DFT results

reaction Ta(HF)N* → TaN* + HF* on N-terminated ε-TaN(10-11) | r2SCAN+rVV10//rev-vdW-DF2 (remark: the same calculation in rev-vdW-DF2 missed its lab check; a reactant or product has no intact minimum) | activation barrier from the adsorbed reactant 0.43 eV
formation of OH* and an adsorbed hydrogen atom from H₂O* on silicon-terminated C49-type TiSi₂(021) (Miller indices for a < c < b) | optB88-vdW//rev-vdW-DF2 (remark: not checked against measurements) | reaction energy (each species adsorbed separately) -1.37 eV
amorphous In-Ga oxide (In:Ga = 1:2), O atom (neighbours Ga at 1.85 Å (which has 4 O), Ga at 1.88 Å (4 O), In at 2.09 Å (5 O); 2.36 Å from the defect) at interstitial H (charge 0; as H on metal; nearest metals Ga at 2.0 Å, Ga at 2.7 Å, Ga at 2.8 Å, Ga at 3.0 Å and Ga at 3.1 Å) | r2SCAN (remark: a learned potential made the glass; this form is never the stable one in HSE06) | isotropic ¹⁷O hyperfine coupling -39.1 MHz | principal ¹⁷O hyperfine value (smallest in size) -30.2 MHz | principal ¹⁷O hyperfine value (middle in size) -30.8 MHz | principal ¹⁷O hyperfine value (largest in size) -56.4 MHz
wurtzite AlN co-doped with Mg (25% of cation sites) and Mo (8.33% of cation sites), fully relaxed, one Al₃₂Mg₁₂Mo₄N₄₈ SQS, lowest unconstrained polarization switching pathway found for 48 f.u. | r2SCAN+rVV10 | volume per cation site (at the transition state) 22.78 Å³ | c/a ratio (at the transition state) 1.576 | calculated band gap (at the transition state) 0.32 eV
monoclinic HfO₂, point defect Si(O), Wyckoff 4e, neighbour shell 3 × Hf + 1 × O, d_avg = 2.19 Å | DD-RSH-CAM | distance from the Si atom to its nearest neighbour, O (charge 0) 1.76 Å | displacement of the Si atom from the lattice site (charge 0) 1.29 Å | distance from the Si atom to its nearest neighbour, Hf (charge -2) 2.43 Å | displacement of the Si atom from the lattice site (charge -2) 1.29 Å | distance from the Si atom to its nearest neighbour, Hf (charge -3) 2.44 Å | displacement of the Si atom from the lattice site (charge -3) 1.30 Å
gaseous dicarbonyl(cyclopentadienyl)(ethyl)ruthenium (RuCpEt(CO)2), C atom (bonded to O and Ru; one of 2 alike), in the isolated-molecule limit | r2SCAN ΔSCF on r2SCAN+rVV10 geometries (remark: its lab check passed, but lacked some of these elements) | core-level C 1s binding energy (from the vacuum level, calibrated to one measured line) 292.68 eV | core-level C 1s binding-energy shift (relative to C bonded to 4 H in gaseous CH4) 1.84 eV | initial-state part of the C 1s shift (relative to C bonded to 4 H in gaseous CH4) 3.39 eV | final-state (screening) part of the C 1s shift (relative to C bonded to 4 H in gaseous CH4) -1.55 eV
bare (100)-oriented silicon surface with asymmetric dimers in a primitive (2×2) pattern, O atom (bonded to C, and to Si of the surface) of intact adsorbed CO2, 0.85 nm⁻² coverage | HSE06 ΔSCF on r2SCAN+rVV10 geometries | core-level O 1s binding energy (from the vacuum level of the adsorbate-free surface, calibrated to one measured line) 536.43 eV
low quartz (SiO₂), P(Si)–Hᵢ, charge -1, spin 1/2, about C1 symmetry, nucleus: O with 1 Si at 1.59 Å and 1 P at 1.77 Å, 1.77 Å from the atom with the most spin | HSE06 (remark: this charge is never the stable one) | net p spin on the atom (in its PAW sphere) 0.066 electrons